Relaxed structures from a DFT study of these cases:
- an O vacancy with added 2 H near the interface of SiO2 on the polar faces of 4H-SiC
- an O vacancy near the interface of SiO2 on the polar faces of 4H-SiC

They can include metastable forms and reference structures, such as a clean host or a free molecule. Learned potentials proposed many of the starting structures, and made any amorphous part.

A periodic cell (C91H10O62Si120, charge +2), relaxed in r2SCAN:
283
Lattice="11.0972 0 0 -0.4268 11.089 0 -0.8096 0.6209 25.9901" pbc="T T T"
C 4.052 4.633 0.513
C 3.165 7.623 0.637
C 7.949 1.034 0.749
C 4.914 1.637 0.666
C 0.965 5.294 0.736
C 6.148 6.858 0.713
C 8.268 9.026 0.712
C 10.843 0.113 0.775
C 1.877 2.381 0.77
C 10.003 3.045 0.792
C 7.025 3.885 0.784
C 9.176 6.062 0.821
C 0.176 8.286 0.81
C 5.297 9.814 0.79
C 2.309 10.555 0.767
Si 3.614 2.901 1.243
Si 2.748 5.851 1.172
Si 5.73 5.126 1.297
Si 4.871 8.082 1.337
Si 1.889 8.814 1.345
Si 7.026 10.317 1.277
Si 1.453 0.66 1.382
Si 6.585 2.172 1.35
Si 0.596 3.574 1.387
Si 8.73 4.313 1.393
Si -0.232 6.581 1.435
Si 7.847 7.316 1.352
Si 9.976 9.497 1.379
Si 4.025 11.04 1.364
Si 9.624 1.362 1.502
C 2.749 5.84 3.136
C 6.592 2.15 3.244
C 3.616 2.899 3.175
C 5.728 5.107 3.204
C 7.876 7.314 3.241
C 4.878 8.068 3.226
C 1.904 8.801 3.239
C 7.032 10.308 3.203
C 4.034 11.033 3.248
C 1.467 0.667 3.267
C 9.599 1.387 3.341
C 0.615 3.606 3.272
C 8.734 4.353 3.273
C -0.222 6.568 3.295
C 9.998 9.519 3.266
Si 5.309 3.385 3.843
Si 2.336 4.124 3.823
Si 4.449 6.336 3.823
Si 6.594 8.566 3.836
Si 6.17 0.428 3.859
Si 3.184 1.177 3.852
Si 0.209 1.894 3.92
Si 8.296 2.631 3.892
Si 10.444 4.841 3.893
Si 7.438 5.591 3.855
Si 1.496 7.068 3.85
Si 9.582 7.8 3.886
Si 3.607 9.304 3.86
Si 0.62 10.024 3.875
Si 8.726 10.75 3.898
C 2.342 4.123 5.746
C 4.462 6.337 5.739
C 6.6 8.56 5.745
C 6.176 0.421 5.762
C 3.19 1.172 5.762
C 0.205 1.897 5.804
C 8.301 2.633 5.785
C 5.317 3.38 5.754
C 10.445 4.847 5.784
C 7.448 5.593 5.76
C 1.496 7.07 5.757
C 9.591 7.805 5.777
C 3.615 9.301 5.76
C 0.629 10.029 5.775
C 8.731 10.759 5.788
Si 1.49 0.668 6.392
Si 9.587 1.401 6.388
Si 6.591 2.143 6.38
Si 3.615 2.892 6.378
Si 0.639 3.625 6.386
Si 8.733 4.361 6.376
Si 5.739 5.105 6.364
Si 2.768 5.841 6.377
Si -0.214 6.576 6.374
Si 7.877 7.322 6.365
Si 4.892 8.064 6.361
Si 1.916 8.797 6.377
Si 10.02 9.532 6.384
Si 7.021 10.277 6.383
Si 4.043 11.024 6.377
C 1.495 0.672 8.293
C 9.592 1.406 8.283
C 6.593 2.14 8.286
C 3.62 2.888 8.289
C 0.643 3.626 8.287
C 8.742 4.36 8.274
C 5.746 5.104 8.27
C 2.773 5.84 8.284
C -0.209 6.578 8.271
C 7.883 7.325 8.26
C 4.898 8.064 8.264
C 1.921 8.797 8.275
C 10.026 9.539 8.274
C 7.025 10.28 8.281
C 4.046 11.021 8.283
Si 7.885 0.913 8.895
Si 4.885 1.651 8.918
Si 1.921 2.401 8.919
Si 10.035 3.128 8.883
Si 7.026 3.868 8.869
Si 4.045 4.607 8.912
Si 1.071 5.347 8.906
Si 9.172 6.096 8.857
Si 6.174 6.834 8.878
Si 3.201 7.567 8.905
Si 0.214 8.307 8.882
Si 8.314 9.053 8.881
Si 5.319 9.784 8.905
Si 2.345 10.522 8.903
Si -0.643 11.266 8.885
C 7.893 0.917 10.815
C 1.925 2.411 10.84
C 10.04 3.127 10.806
C 7.037 3.861 10.773
C 4.056 4.607 10.832
C 1.077 5.344 10.823
C 9.177 6.098 10.755
C 6.182 6.834 10.777
C 3.209 7.569 10.819
C 0.217 8.306 10.773
C 8.32 9.06 10.776
C 5.324 9.785 10.818
C 2.345 10.524 10.799
C -0.633 11.268 10.786
C 4.877 1.646 10.858
Si 8.75 4.378 11.286
Si 7.89 7.335 11.348
Si 1.503 0.673 11.408
Si 9.621 1.39 11.384
Si 6.591 2.137 11.384
Si 5.774 5.109 11.379
Si -0.209 6.585 11.367
Si 4.915 8.061 11.447
Si 1.918 8.803 11.411
Si 10.039 9.539 11.379
Si 7.031 10.271 11.421
Si 3.618 2.903 11.506
Si 0.643 3.628 11.456
Si 2.788 5.851 11.454
Si 4.033 10.989 11.472
C 8.734 4.245 13.202
C 7.924 7.329 13.224
C 10.053 9.541 13.249
C 1.503 0.679 13.262
C 6.574 2.106 13.347
C 5.815 5.093 13.268
C -0.23 6.574 13.251
C 1.902 8.804 13.291
C 7.037 10.272 13.312
C 9.642 1.36 13.402
C 0.617 3.623 13.424
C 2.805 5.862 13.369
C 4.942 8.051 13.384
C 4.027 10.965 13.4
C 3.624 2.917 13.488
Si 8.299 2.526 13.569
Si 10.426 4.894 13.838
Si 7.521 5.632 13.765
Si 9.629 7.822 13.834
Si 4.553 6.317 13.937
Si 1.469 7.097 13.907
Si 0.646 10.049 13.899
Si 8.756 10.704 13.92
Si 6.157 0.363 13.974
Si 3.184 1.135 13.991
Si 0.274 1.864 14.011
Si 5.378 3.417 13.979
Si 6.664 8.544 13.951
Si 3.583 9.207 14.017
Si 2.305 4.197 14.071
C 8.839 4.836 14.827
H 1.265 7.146 15.352
O 9.554 7.921 15.456
O 0.677 10.22 15.539
O 8.755 10.491 15.543
O 6.103 0.441 15.58
O 2.967 1.012 15.613
O 0.455 1.676 15.637
O 5.668 3.648 15.583
H 8.616 4.077 15.587
O 4.846 6.153 15.55
O 7.011 8.54 15.571
O 3.416 8.894 15.615
O 2.001 4.49 15.666
Si 8.508 8.985 16.125
Si 1.52 0.558 16.248
Si 5.249 4.91 16.535
Si 2.452 5.122 17.108
O 2.537 6.735 17.08
Si 3.217 8.214 17.09
Si 6.32 0.74 17.152
O 7.631 1.69 17.258
O 3.927 4.508 17.357
O 5.02 1.521 17.732
O 6.322 5.291 17.663
O 4.684 8.126 17.745
O 8.79 8.953 17.675
O 1.231 11.511 17.844
O 6.135 10.39 17.859
O 2.283 9.153 17.989
O 10.086 1.472 18.117
O 1.556 4.582 18.331
Si 8.656 2.139 18.434
O 8.781 3.77 18.434
H -0.263 1.77 18.647
O 9.007 6.472 18.625
Si 5.648 9.052 18.649
Si 8.472 7.978 18.922
Si 1.56 10.275 18.904
Si 4.628 2.228 19.15
O 6.864 8.087 19.096
O 3.062 2.621 19.27
Si 5.954 5.053 19.277
O 5.54 3.506 19.439
Si 8.779 5.069 19.418
H 0.293 9.803 19.441
Si 1.947 3.712 19.664
H 4.91 5.961 19.74
O 8.032 1.565 19.818
O 4.863 9.537 19.957
O 7.324 5.231 20.112
O 0.586 2.962 20.163
O 9.236 8.579 20.179
O 2.523 10.661 20.168
O 5.007 1.139 20.264
O 9.889 4.846 20.56
Si 4.079 10.752 20.665
O 2.449 4.689 20.874
Si 8.563 1.233 21.313
Si -0.471 3.587 21.268
O 9.028 10.969 21.347
Si 9.22 9.376 21.585
O 9.56 2.466 21.69
O 1.042 6.741 21.767
Si 1.655 5.287 22.172
O -0.419 9.021 22.231
O 4.53 10.664 22.215
O 7.263 1.082 22.27
H 8.1 8.848 22.359
O 0.439 4.217 22.465
Si 0.164 7.631 22.805
Si 5.583 11.54 23.101
O 9.966 6.718 23.204
O 2.53 5.535 23.509
O 5.155 1.532 23.894
O 8.804 4.441 24.11
O 1.13 7.913 24.078
O 4.082 3.699 24.228
O 9.751 2.027 24.317
O 5.075 5.984 24.325
O 3.929 8.18 24.28
O 6.671 8.235 24.313
O 2.382 10.12 24.341
O 6.159 10.643 24.298
O -0.017 11.223 24.347
O 2.57 1.601 24.394
O 8.702 10.379 24.357
Si 9.579 5.841 24.492
Si 3.668 5.18 24.612
Si 4.024 2.213 24.78
Si 5.309 7.507 24.836
Si 2.436 8.564 24.777
Si 7.305 9.666 24.849
Si 1.482 11.315 24.912
Si 9.626 11.631 24.904
Si 8.779 3.107 25.055
O 7.432 2.124 25.34
O -0.099 5.638 25.3
O 8.553 6.755 25.364
H 0.989 3.015 25.665
H 6.248 4.496 25.679
H -0.651 8.862 25.704
H 4.458 10.447 25.687

A periodic cell (C91H10O62Si120, charge +3, net moment 1 μB), relaxed in r2SCAN:
283
Lattice="11.0972 0 0 -0.4268 11.089 0 -0.8096 0.6209 25.9901" pbc="T T T"
C 4.055 4.622 0.506
C 4.908 1.627 0.649
C 3.175 7.606 0.642
C 7.962 1.009 0.729
C 0.968 5.279 0.725
C 6.159 6.842 0.698
C 8.281 8.998 0.71
C 2.302 10.531 0.749
C 10.854 0.081 0.764
C 1.881 2.366 0.755
C 10.014 3.029 0.779
C 7.031 3.866 0.761
C 9.176 6.039 0.815
C 0.18 8.261 0.802
C 5.299 9.797 0.778
Si 2.749 5.831 1.183
Si 6.594 2.156 1.335
Si 3.614 2.893 1.251
Si 5.738 5.108 1.296
Si 4.883 8.065 1.345
Si 7.031 10.296 1.28
Si 1.461 0.655 1.386
Si 0.604 3.562 1.391
Si 8.73 4.294 1.394
Si -0.231 6.555 1.439
Si 7.852 7.29 1.365
Si 1.889 8.781 1.356
Si 9.983 9.462 1.396
Si 4.037 11.027 1.368
Si 9.622 1.352 1.504
C 2.748 5.827 3.124
C 6.594 2.131 3.219
C 3.616 2.885 3.163
C 5.729 5.093 3.188
C 7.875 7.3 3.235
C 4.88 8.055 3.216
C 1.903 8.788 3.229
C 7.034 10.292 3.188
C 4.03 11.02 3.233
C 1.467 0.651 3.252
C 9.603 1.369 3.327
C 0.617 3.592 3.26
C 8.734 4.335 3.258
C -0.224 6.553 3.285
C 10.001 9.503 3.26
Si 5.311 3.37 3.838
Si 2.338 4.112 3.825
Si 4.449 6.323 3.823
Si 6.593 8.553 3.84
Si 6.171 0.413 3.856
Si 3.184 1.166 3.856
Si 0.21 1.881 3.921
Si 8.296 2.615 3.889
Si 10.443 4.826 3.893
Si 7.438 5.575 3.856
Si 1.494 7.053 3.853
Si 9.581 7.784 3.892
Si 3.607 9.289 3.865
Si 0.619 10.01 3.883
Si 8.725 10.733 3.9
C 6.171 0.405 5.745
C 5.315 3.367 5.735
C 2.344 4.114 5.73
C 7.445 5.583 5.742
C 4.456 6.33 5.722
C 1.495 7.062 5.743
C 6.593 8.553 5.733
C 3.184 1.161 5.753
C 0.202 1.885 5.79
C 8.298 2.618 5.765
C 10.444 4.837 5.768
C 9.588 7.796 5.768
C 3.609 9.292 5.754
C 0.623 10.019 5.771
C 8.727 10.743 5.775
Si 1.483 0.658 6.399
Si 9.581 1.384 6.384
Si 6.587 2.126 6.371
Si 3.614 2.883 6.379
Si 0.641 3.618 6.378
Si 8.729 4.349 6.371
Si 5.732 5.098 6.354
Si 2.765 5.833 6.376
Si -0.214 6.567 6.369
Si 7.868 7.316 6.359
Si 4.888 8.055 6.364
Si 1.909 8.788 6.384
Si 10.012 9.521 6.397
Si 7.018 10.267 6.389
Si 4.038 11.016 6.383
C 8.735 4.352 8.249
C 5.732 5.103 8.237
C -0.208 6.577 8.245
C 7.87 7.327 8.234
C 1.482 0.666 8.29
C 9.581 1.387 8.258
C 6.585 2.122 8.255
C 3.616 2.881 8.28
C 0.648 3.623 8.258
C 2.764 5.837 8.273
C 4.892 8.058 8.258
C 1.91 8.793 8.275
C 10.015 9.531 8.282
C 7.02 10.276 8.28
C 4.038 11.017 8.28
Si 10.043 3.104 8.846
Si 6.997 3.852 8.833
Si 9.169 6.11 8.823
Si 7.876 0.914 8.906
Si 4.888 1.651 8.926
Si 1.914 2.397 8.917
Si 4.039 4.605 8.906
Si 1.058 5.344 8.901
Si 6.173 6.822 8.873
Si 3.193 7.562 8.901
Si 0.202 8.297 8.896
Si 8.3 9.042 8.897
Si 5.315 9.781 8.904
Si 2.334 10.52 8.905
Si -0.66 11.262 8.903
C 10.057 3.097 10.713
C 6.992 3.846 10.692
C 9.172 6.119 10.677
C 7.879 0.923 10.825
C 1.912 2.41 10.834
C 4.045 4.612 10.82
C 1.059 5.347 10.814
C 6.181 6.822 10.769
C 3.2 7.57 10.809
C 0.2 8.297 10.793
C 8.3 9.047 10.801
C 5.318 9.787 10.81
C 2.331 10.527 10.802
C -0.662 11.275 10.804
C 4.886 1.656 10.863
Si 8.739 4.357 11.102
Si 1.477 0.677 11.401
Si 9.586 1.427 11.434
Si 6.61 2.164 11.446
Si 0.611 3.632 11.442
Si 5.78 5.092 11.381
Si 2.771 5.848 11.436
Si -0.249 6.563 11.394
Si 7.891 7.297 11.38
Si 4.921 8.054 11.418
Si 1.905 8.799 11.403
Si 10.018 9.542 11.391
Si 7.023 10.282 11.432
Si 4.032 11.003 11.445
Si 3.607 2.908 11.484
C 8.745 4.345 12.831
C 1.479 0.684 13.292
C 5.823 5.083 13.276
C 2.793 5.871 13.346
C -0.271 6.54 13.309
C 7.913 7.273 13.286
C 4.951 8.049 13.339
C 1.898 8.803 13.296
C 10.021 9.561 13.275
C 7.021 10.287 13.343
C 9.577 1.457 13.422
C 6.62 2.178 13.41
C 0.575 3.649 13.413
C 4.03 10.988 13.378
C 3.587 2.932 13.471
Si 7.643 5.446 13.801
Si 3.187 1.16 13.923
Si 0.202 1.911 13.933
Si 8.358 2.889 13.881
Si 10.199 4.806 13.857
Si 4.56 6.314 13.883
Si 1.436 7.077 13.895
Si 9.605 7.812 13.851
Si 6.673 8.522 13.945
Si 3.613 9.208 13.939
Si 0.622 10.03 13.865
Si 8.733 10.782 13.929
Si 6.165 0.431 13.953
Si 5.349 3.424 13.967
Si 2.257 4.223 14.043
C 8.726 4.412 15.159
H 1.307 7.17 15.348
O 4.769 6.218 15.535
O 9.546 7.953 15.489
O 5.937 0.434 15.611
O 2.973 1.038 15.604
O 0.367 1.713 15.64
O 5.473 3.642 15.619
O 6.981 8.566 15.594
O 3.575 8.879 15.56
O 0.671 10.212 15.557
O 8.726 10.53 15.578
O 2.025 4.567 15.676
Si 1.48 0.609 16.022
Si 8.481 9.001 16.122
H 8.711 4.461 16.245
Si 5.195 4.976 16.49
H 10.044 1.603 16.926
Si 3.36 8.241 17.012
Si 2.428 5.249 17.094
Si 6.135 0.561 17.162
O 2.469 6.893 17.172
O 3.905 4.685 17.434
O 7.105 1.766 17.548
O 6.311 5.368 17.599
O 8.736 8.951 17.701
O 1.713 0.614 17.788
O 9.783 1.409 17.839
O 2.679 9.558 17.775
O 4.721 8.02 17.86
O 6.11 10.273 17.855
O 4.501 0.954 18.003
H 0.983 0.956 18.35
O 1.546 4.651 18.326
Si 8.45 2.117 18.431
Si 2.723 10.974 18.436
O 8.688 3.72 18.495
O 8.988 6.453 18.684
Si 5.689 8.963 18.731
Si 8.517 7.978 18.959
O 5.574 3.431 19.134
Si 5.915 5.041 19.164
Si 4.578 2.239 19.298
O 6.916 8.083 19.263
O 3.034 2.657 19.375
Si 8.711 5.045 19.449
Si 1.911 3.825 19.672
H 4.824 5.821 19.734
O 8.138 1.453 19.863
O 4.916 9.612 19.994
O 2.726 10.931 20.044
O 7.229 5.181 20.092
O 0.582 3.033 20.167
O 9.343 8.589 20.205
O 5.18 1.276 20.426
O 9.812 4.847 20.601
Si 4.249 10.85 20.763
O 2.453 4.777 20.874
Si -0.473 3.627 21.284
Si 8.639 1.231 21.377
O 9.131 10.982 21.442
Si 9.222 9.368 21.623
O 9.604 2.477 21.736
O 1.016 6.796 21.774
Si 1.658 5.349 22.185
O 7.338 1.087 22.332
O 4.601 10.696 22.303
O -0.409 9.098 22.382
O 0.448 4.27 22.464
Si 0.15 7.623 22.862
O 9.931 6.735 23.202
Si 5.658 11.595 23.196
O 2.532 5.612 23.508
H -0.112 10.393 23.547
O 5.189 1.598 23.912
O 8.837 4.407 24.077
O 1.106 7.889 24.129
O 3.957 3.69 24.176
O 2.576 1.54 24.349
O 9.828 2.007 24.316
O 5.077 5.953 24.313
O 3.931 8.15 24.269
O 6.657 8.236 24.263
O 2.35 10.055 24.284
O 8.71 10.344 24.328
O -0.024 11.097 24.259
O 6.192 10.667 24.37
Si 9.562 5.828 24.491
Si 3.651 5.185 24.618
Si 4.007 2.228 24.784
Si 5.319 7.476 24.829
Si 2.449 8.508 24.803
Si 7.306 9.624 24.869
Si 1.562 11.267 24.94
Si 9.55 11.616 24.939
Si 8.821 3.095 25.053
O 7.505 2.062 25.31
O -0.11 5.643 25.282
O 8.511 6.719 25.348
H 0.992 3.013 25.65
H 6.261 4.487 25.656
H -0.657 8.82 25.699
H 4.46 10.423 25.676

A periodic cell (C91H10O62Si120, charge +1, net moment 1 μB), relaxed in r2SCAN:
283
Lattice="11.0972 0 0 -0.4268 11.089 0 -0.8096 0.6209 25.9901" pbc="T T T"
C 4.073 4.65 0.509
C 3.188 7.651 0.616
C 7.967 1.073 0.718
C 4.918 1.663 0.691
C 0.991 5.325 0.718
C 6.17 6.883 0.696
C 8.289 9.056 0.679
C 10.859 0.136 0.76
C 1.892 2.406 0.769
C 10.027 3.076 0.77
C 7.042 3.912 0.77
C 9.203 6.092 0.79
C 0.198 8.31 0.794
C 5.318 9.843 0.769
C 2.323 10.58 0.761
Si 2.77 5.877 1.164
Si 6.601 2.199 1.347
Si 3.625 2.925 1.263
Si 5.751 5.149 1.294
Si 7.869 7.342 1.334
Si 4.893 8.109 1.326
Si 1.909 8.836 1.339
Si 7.045 10.349 1.258
Si 1.471 0.684 1.384
Si 0.615 3.604 1.379
Si 8.75 4.341 1.372
Si -0.21 6.605 1.425
Si 9.997 9.518 1.369
Si 4.039 11.059 1.37
Si 9.638 1.393 1.483
C 2.764 5.86 3.122
C 6.606 2.167 3.234
C 3.627 2.917 3.178
C 8.749 4.374 3.249
C 5.741 5.126 3.193
C 7.891 7.335 3.22
C 4.892 8.088 3.211
C 1.918 8.819 3.228
C 10.012 9.536 3.25
C 7.048 10.328 3.18
C 4.045 11.047 3.245
C 1.479 0.683 3.261
C 9.613 1.405 3.32
C 0.629 3.627 3.259
C -0.207 6.586 3.28
Si 5.322 3.402 3.843
Si 2.349 4.144 3.824
Si 7.452 5.609 3.845
Si 4.462 6.356 3.819
Si 1.51 7.086 3.846
Si 6.606 8.585 3.826
Si 6.183 0.442 3.856
Si 3.195 1.192 3.86
Si 0.221 1.912 3.915
Si 8.31 2.649 3.882
Si 10.456 4.859 3.885
Si 9.596 7.818 3.879
Si 3.619 9.318 3.864
Si 0.632 10.039 3.876
Si 8.739 10.767 3.889
C 5.326 3.389 5.744
C 2.355 4.135 5.737
C 7.456 5.604 5.74
C 4.467 6.351 5.726
C 1.507 7.082 5.746
C 6.605 8.573 5.729
C 6.183 0.425 5.751
C 3.197 1.18 5.762
C 0.214 1.906 5.792
C 8.31 2.641 5.766
C 10.456 4.858 5.767
C 9.599 7.816 5.764
C 3.621 9.311 5.76
C 0.635 10.037 5.772
C 8.738 10.764 5.772
Si 1.494 0.676 6.401
Si 9.592 1.403 6.381
Si 6.599 2.145 6.374
Si 3.625 2.901 6.386
Si 0.652 3.637 6.38
Si 8.741 4.369 6.368
Si 5.743 5.118 6.357
Si 2.776 5.852 6.381
Si -0.202 6.586 6.367
Si 7.879 7.334 6.356
Si 4.899 8.074 6.367
Si 1.921 8.805 6.388
Si 10.024 9.539 6.393
Si 7.029 10.285 6.389
Si 4.05 11.033 6.389
C 8.745 4.361 8.249
C 5.741 5.113 8.245
C -0.197 6.584 8.248
C 7.878 7.334 8.235
C 1.493 0.673 8.296
C 9.592 1.395 8.258
C 6.595 2.13 8.26
C 3.627 2.888 8.291
C 0.659 3.63 8.263
C 2.774 5.844 8.283
C 4.902 8.067 8.265
C 1.922 8.801 8.283
C 10.026 9.538 8.282
C 7.028 10.282 8.284
C 4.048 11.024 8.29
Si 10.053 3.11 8.849
Si 7.008 3.86 8.837
Si 9.178 6.116 8.826
Si 7.888 0.92 8.909
Si 4.897 1.654 8.94
Si 1.924 2.402 8.928
Si 4.048 4.609 8.921
Si 1.068 5.348 8.912
Si 6.18 6.832 8.884
Si 3.204 7.567 8.915
Si 0.214 8.302 8.9
Si 8.31 9.047 8.897
Si 5.322 9.786 8.919
Si 2.345 10.526 8.92
Si -0.649 11.268 8.906
C 10.067 3.093 10.715
C 7.001 3.845 10.692
C 9.18 6.116 10.679
C 7.891 0.919 10.824
C 1.922 2.402 10.848
C 4.052 4.601 10.836
C 1.068 5.337 10.831
C 6.182 6.823 10.783
C 3.209 7.561 10.825
C 0.211 8.29 10.796
C 8.309 9.041 10.795
C 5.32 9.781 10.829
C 2.34 10.521 10.82
C -0.652 11.271 10.807
C 4.894 1.647 10.877
Si 8.747 4.353 11.107
Si 1.485 0.669 11.423
Si 9.598 1.423 11.439
Si 5.787 5.087 11.392
Si -0.241 6.556 11.403
Si 7.896 7.294 11.385
Si 1.915 8.789 11.424
Si 10.027 9.534 11.391
Si 7.033 10.274 11.432
Si 6.621 2.16 11.451
Si 3.617 2.892 11.514
Si 0.618 3.617 11.458
Si 2.782 5.838 11.464
Si 4.919 8.051 11.457
Si 4.036 10.996 11.488
C 8.757 4.333 12.835
C 1.484 0.661 13.312
C 5.832 5.067 13.276
C -0.264 6.523 13.313
C 7.916 7.261 13.285
C 1.904 8.781 13.305
C 10.029 9.545 13.262
C 7.033 10.271 13.32
C 9.589 1.445 13.434
C 6.637 2.165 13.388
C 0.579 3.613 13.44
C 2.802 5.846 13.377
C 4.942 8.036 13.396
C 4.032 10.973 13.424
C 3.596 2.9 13.503
Si 7.649 5.432 13.804
Si 9.609 7.8 13.847
Si 0.218 1.861 13.948
Si 8.361 2.877 13.888
Si 10.206 4.79 13.869
Si 4.577 6.284 13.933
Si 1.442 7.059 13.919
Si 0.629 10.006 13.884
Si 8.739 10.765 13.912
Si 6.191 0.417 13.97
Si 3.173 1.127 14.009
Si 5.372 3.4 13.974
Si 6.676 8.517 13.953
Si 3.595 9.197 14.027
Si 2.269 4.186 14.063
C 8.731 4.4 15.162
H 1.292 7.139 15.37
O 9.546 7.943 15.478
O 0.673 10.117 15.545
O 8.758 10.532 15.549
O 6.101 0.413 15.591
O 5.569 3.606 15.604
O 4.827 6.139 15.567
O 6.995 8.575 15.587
O 3.435 8.907 15.646
O 2.915 0.978 15.658
O 0.393 1.559 15.745
O 1.998 4.468 15.682
Si 8.494 9.016 16.103
H 8.706 4.446 16.248
Si 1.137 11.461 16.31
H -0.339 1.713 16.45
Si 5.223 4.886 16.533
Si 6.268 0.755 17.143
Si 2.446 5.122 17.107
O 2.562 6.733 17.111
Si 3.27 8.199 17.107
O 7.551 1.75 17.275
O 3.91 4.509 17.404
O 4.955 1.536 17.697
O 6.29 5.247 17.687
O 8.769 9.011 17.662
O 10.082 1.693 17.847
O 4.745 8.125 17.769
O 6.101 10.446 17.924
O 1.078 11.318 17.912
O 2.337 9.123 18.041
O 1.526 4.598 18.334
Si 8.607 2.199 18.393
H -0.304 1.813 18.497
O 8.724 3.804 18.544
O 8.929 6.514 18.679
Si 5.659 9.085 18.697
Si 8.511 8.065 18.937
Si 1.462 10.082 19.023
Si 4.54 2.212 19.114
O 2.955 2.554 19.206
O 6.924 8.22 19.226
Si 5.873 5.03 19.282
O 5.446 3.484 19.478
Si 8.694 5.131 19.491
Si 1.885 3.679 19.636
H 4.834 5.954 19.726
O 8.199 1.445 19.761
O 4.802 9.513 19.982
O 0.472 2.999 20.121
O 9.459 8.649 20.087
O 4.92 1.108 20.212
O 7.225 5.234 20.157
O 2.447 10.603 20.239
Si -0.427 9.67 20.489
O 9.828 4.936 20.621
Si 4.016 10.732 20.671
O 2.464 4.549 20.891
Si -0.54 3.639 21.265
Si 8.46 1.318 21.354
O 8.776 10.982 21.614
O 9.447 2.565 21.693
O 1.129 6.633 21.726
O 0.06 9.024 21.922
O 7.078 1.315 22.201
Si 1.689 5.183 22.179
O 4.487 10.701 22.215
O 0.419 4.178 22.465
H 8.79 10.645 22.528
Si 0.312 7.637 22.703
Si 5.54 11.587 23.079
O 10.044 6.861 23.179
O 2.543 5.437 23.52
O 5.114 1.448 24.012
O 1.23 7.913 24.01
O 8.884 4.506 24.083
O 6.265 10.67 24.169
O 9.759 2.048 24.294
O 4.197 3.706 24.256
O 5.073 6.024 24.3
O 3.981 8.254 24.264
O 6.703 8.252 24.283
O 2.396 10.166 24.332
O 8.756 10.379 24.311
O 0.003 11.252 24.325
O 2.551 1.669 24.412
Si 9.643 5.931 24.447
Si 3.705 5.173 24.623
Si 4.017 2.237 24.829
Si 5.335 7.538 24.821
Si 2.481 8.608 24.759
Si 7.34 9.68 24.817
Si 1.496 11.355 24.912
Si 9.653 11.661 24.9
Si 8.812 3.163 25.03
O 7.452 2.183 25.309
O -0.054 5.696 25.273
O 8.599 6.812 25.332
H 1.013 3.04 25.664
H 6.258 4.513 25.666
H -0.627 8.88 25.688
H 4.47 10.483 25.666
